non-crystalline In–Ga–Zn oxide with [In]:[Ga]:[Zn] = 1:3:2, O atom (bonded to 2 In and 1 Ga; 3.83 Å from the defect) at interstitial H (charge +1; as a hydroxyl; nearest metals Ga at 2.4 Å, Zn at 2.6 Å, In at 3.0 Å, Ga at 3.1 Å and Zn at 3.3 Å) by HSE06 on r²SCAN geometries (remark: such values missed their lab check; a learned potential made the glass) -> nuclear quadrupole coupling constant C_Q of ¹⁷O 5.90 MHz
amorphous In-Ga oxide (In:Ga = 3:1), O atom (neighbours In at 2.14 Å (which has 4 O), In at 2.15 Å (5 O), In at 2.29 Å (5 O), In at 2.37 Å (6 O)), defect-free, quenched sample 6 by r2SCAN (remark: not checked against measurements; a learned potential made the glass) -> initial-state O 1s core-level binding energy shift relative to the O average in the defect-free film 0.83 eV
single Ge atom adsorbed on Cu(110) by transition-state theory on RPBE with r²SCAN+rVV10's prefactor (remark: the same calculation in r2SCAN+rVV10 missed its lab check on barriers) -> hopping rate per path in the second easiest direction at 25 °C 2.6e-08 s⁻¹, hopping rate per path in the second easiest direction at 100 °C 0.00028 s⁻¹, hopping rate per path in the second easiest direction at 250 °C 11 s⁻¹, hopping rate per path in the second easiest direction at 400 °C 3700 s⁻¹
metathesis reaction HfH₂F₂ + AlH₃ → HfH₃F + AlH₂F in the gas phase by collision-limit rate theory on ωB97M-V//ωB97X-D3(BJ) (remark: not checked against measurements; no saddle was found, and the real rate may be far lower; the pair may be trapped as a complex) -> common logarithm of an upper bound on the high-pressure-limit reaction probability per collision at 100 °C -7.2, common logarithm of an upper bound on the high-pressure-limit reaction probability per collision at 200 °C -5.6, common logarithm of an upper bound on the high-pressure-limit reaction probability per collision at 300 °C -4.6, common logarithm of an upper bound on the high-pressure-limit reaction probability per collision at 400 °C -3.9
CO-precovered Ru(0001) (9.8 CO per nm²) with adsorbed NH₂NH, 1.02 nm² of surface per periodic cell by r²SCAN+rVV10//rev-vdW-DF2 (remark: the same calculation in rev-vdW-DF2 missed its lab check on clean surfaces) -> energy of formation from NH₃(g) and H₂(g) -0.35 eV, change in adsorbate binding energy from the clean surface (positive = weakened, negative = strengthened) -0.40 eV
bilayer of boron phosphide on WSSe (Se-W-S from the bottom) sliding from AbA Ba to AbA Cb stacking, site order bottom to top, uppercase = anion, coherently strained layers by LDA (remark: not checked against measurements) -> lattice parameter a 3.186 Å, change in the electrostatic potential step (top vacuum minus bottom vacuum) 175.4 mV, 2D ferroelectric polarization (half the magnitude of the out-of-plane dipole change per area on switching) 0.776 pC/m, sliding barrier (out of AbA Cb stacking) 29.24 meV per unit cell, sliding barrier per area (out of AbA Cb stacking) 3.326 meV/Å², sliding barrier (out of AbA Ba stacking) 0.60 meV per unit cell
hafnon (hafnium(IV) silicate), nearest-neighbor B_Si–F_O pair, most favourable atomic arrangement for each defect charge by DD-r²SCAN (remark: the pair may not be bound; not checked against measurements) -> (0/2-) charge transition level above the VBM 7.45 eV, ∂(ε(0/-2) − E_VBM)/∂P 14 meV/GPa, pressure dependence of the (0/-2) level depth below EC, d(EC − ET)/dP 10 meV/GPa
gaseous Al(NEtMe2), name: (ethyldimethylamine)aluminium by binary-encounter-Bethe (BEB) theory on G0W0 levels//ωB97X-D3(BJ) (remark: this method missed its lab check) -> peak total electron-impact ionisation cross-section 19.4 Å²
β-Ga₂O₃(100) slab in vacuum (6 cation layers, bulk space group C2/m), Al-doped, 1 Al for Ga per 35 Å² cell, dopants in the second cation plane, bare, 2 × 1 lateral supercell, indexing cell 12.2 × 3.0 × 5.8 Å by LDA on r²SCAN+rVV10 geometries (remark: the same calculation in r2SCAN+rVV10 missed its lab check) -> segregation energy relative to the film center (negative = favorable) 0.135 eV per Al
amorphous In-Ga oxide (In:Ga = 1:1), 9 non-hydroxyl O atoms (those within 4 Å of the defect) at interstitial H (charge -1; as a hydroxyl; nearest metals Ga at 2.4 Å, In at 2.5 Å, In at 2.6 Å, Ga at 3.1 Å and In at 3.2 Å) by r2SCAN (remark: not checked against measurements; a learned potential made the glass; metals trap two of the electrons, and in HSE06 such forms are almost never as stable as charge +1; includes a lasting rearrangement of the glass; without the cell's charged background, about 0.2 eV higher per unit of positive charge) -> average defect-induced change in the initial-state O 1s binding energy of the same atoms -0.23 eV
unsupported (100) nanosheet comprising 6 cationic layers of antipolar Pbca-HfO₂, 10.0 × 5.2 × 5.0 Å cell setting, surface peroxide formed by adding 2 O per face per 26 Å² cell by HSE06 on r²SCAN+rVV10 geometries (remark: not checked against measurements; the bare film is only metastable) -> surface peroxide formation energy E_f per extra O atom (bare slab reference, O₂ reservoir, negative if favorable) 0.302 eV, ΔIP vs. bare film (bulk VBM reference, mean of both surfaces) 1.17 eV
single Ru adatom on Sb-substituted Ta(110) (Sb in 1/4 of the top layer) by r²SCAN+rVV10 (remark: this method missed its lab check on metal adatoms; the added element's arrangement is assumed; one such structure, met by chance) -> adsorption energy from the isolated gas-phase atom, surface-incorporated or rearranged configuration -7.107 eV
m-zirconium(IV) oxide, nearest-neighbor Si_Zr–Sr_Zr pair, charge -2, atom: Sr with 7 O at 2.26 to 2.53 Å, part of the defect by r²SCAN ΔSCF (remark: such values missed their lab check, which had only other elements) -> Sr 3d XPS chemical shift vs. Sr on the Zr site (q = -2) 0.43 eV, initial-state contribution to the Sr 3d core-level shift relative to substitutional Sr on the Zr site in charge state -2 0.38 eV, Sr 3d XPS shift due to final-state effects (referenced to strontium substituting for zirconium in the -2 charge state) 0.05 eV
amorphous Si-O-C network in which 9% of the atoms are C and none are H (model stoichiometry Si₄₂C₁₀O₆₄), reaction Si-C + HCl → Si-Cl + H-C of one molecule with one Si-C bond, at one 1.97 Å bond picked for a low transition state, with the attacked Si bonded to 2 O and 2 C, and the leaving C to 4 Si at angles of 84°, 104° and 129° to the bond, at the transition state by r²SCAN+rVV10 (remark: the glass is a bond-switching model) -> Bader charge on the attacked Si atom 2.98 e, atoms-in-molecules (AIM) net charge of the leaving carbon -2.37 e, net atomic charge of the molecule's Cl from Bader analysis -0.61 e, Bader charge of the transferred hydrogen 0.24 e
α-cristobalite SiO₂(101) with 4.9 Q³ silanols/nm², C atom (in a molecule with no bond to the surface; bonded to 2 H and 2 C) of intact adsorbed Si(nPr)(OMe)3, 0.61 nm⁻² coverage by PBEsol ΔSCF on r²SCAN+rVV10 geometries (remark: not checked against measurements) -> core-level C 1s binding-energy shift (relative to C bonded to 2 H and 2 C in gaseous Si(nPr)(OMe)3) 0.60 eV
non-crystalline In–Ga–Zn oxide with [In]:[Ga]:[Zn] = 3:2:1, H atom (of a hydroxyl; nearest O at 0.974 and 1.90 Å; its O has Ga at 1.96 Å (which has 5 O), In at 2.21 Å (5 O), In at 2.46 Å (6 O)) at an O vacancy holding two H (charge +2; as one H on metal and a hydroxyl; the missing O was bonded to 2 In and 2 Ga; nearest metals Ga at 1.7 Å, In at 2.3 Å, In at 2.4 Å, Ga at 2.6 Å and In at 3.5 Å) by r2SCAN (remark: such values missed their lab check, which had only other elements; a learned potential made the glass) -> ²H quadrupole coupling constant C_Q 0.267 MHz, electric field gradient asymmetry parameter 0.09